First-principles data

1. N dangling bond (backed by two Si) with added H near the interface of Si3N4 on the polar faces of Al0.25Ga0.75N, 3.4 Å into amorphous Si3N4 from interface 2 (N face, (000-1), of Al0.25Ga0.75N): r²SCAN (remark: one site in one model; a lower structure may be missing; a form with H as a separate proton is probably lower; not checked against measurements) binding energy (positive if bound) relative to interstitial H 5.7 Å into the amorphous Si3N4 (Fermi level at the VBM of Al0.25Ga0.75N) 0.24 eV